Computed values

When an O atom (bonded to 2 In and 1 Ga; 2.98 Å from the defect) at interstitial H (charge -1; as H on metal; nearest metals In at 1.9 Å, In at 1.9 Å, Ga at 2.3 Å, In at 3.2 Å and Ga at 3.3 Å) in amorphous In-Ga-O with In:Ga = 2:1 is calculated with r2SCAN (remark: not checked against measurements; a learned potential made the glass; usually not the lowest form at this charge; without the cell's charged background, about 0.2 eV higher per unit of positive charge; with the core hole its sign may differ), the initial-state ΔBE(O 1s) vs. the O mean in the defect-free film is 0.18 eV and the initial-state O 1s core-level binding energy shift relative to the same atom in the defect-free structure is 0.12 eV.
When an O atom (bonded to 1 In, 1 Ga and 2 Zn; 2.76 Å from the defect) at an O vacancy holding one H (charge +1; as H on metal; the missing O was bonded to 2 In and 1 Ga; nearest metals Ga at 1.9 Å, In at 2.3 Å, In at 2.3 Å, Zn at 3.0 Å and In at 3.7 Å) in a-InGaZnO (In:Ga:Zn = 1:2:1) is calculated with r2SCAN (remark: not checked against measurements; a learned potential made the glass; without the cell's charged background, about 0.2 eV higher per unit of positive charge; with the core hole its sign may differ), the initial-state ΔBE(O 1s) vs. the O mean in the defect-free film is 0.19 eV and the initial-state O 1s core-level binding energy shift relative to the same atom in the defect-free structure is 0.01 eV.
When an O atom (bonded to 1 In and 2 Ga; 3.05 Å from the defect) at an O vacancy holding one H (charge -1; as H on metal; the missing O was bonded to 1 In and 2 Ga; nearest metals Ga at 1.3 Å, Ga at 2.0 Å, In at 2.2 Å, Ga at 3.5 Å and Ga at 3.6 Å) in amorphous In-Ga oxide (In:Ga = 1:5) is calculated with r2SCAN (remark: not checked against measurements; a learned potential made the glass; metals trap two of the electrons, and in HSE06 such forms are almost never as stable as charge +1; without the cell's charged background, about 0.2 eV higher per unit of positive charge; with the core hole its sign may differ), the initial-state ΔBE(O 1s) vs. the O mean in the defect-free film is -0.68 eV and the initial-state O 1s core-level binding energy shift relative to the same atom in the defect-free structure is 0.06 eV.
When an O atom (bonded to 2 Ga and 1 Zn; 3.01 Å from the defect) at an O vacancy (charge +2; the missing O was bonded to 2 In and 2 Zn; nearest metals In at 2.3 Å, In at 2.6 Å, Zn at 2.7 Å, Zn at 3.0 Å and Zn at 3.1 Å) in a-InGaZnO (In:Ga:Zn = 2:1:3) is calculated with r2SCAN (remark: not checked against measurements; a learned potential made the glass; without the cell's charged background, about 0.2 eV higher per unit of positive charge; with the core hole its sign may differ), the initial-state ΔBE(O 1s) vs. the O mean in the defect-free film is 0.29 eV and the initial-state O 1s core-level binding energy shift relative to the same atom in the defect-free structure is 0.11 eV.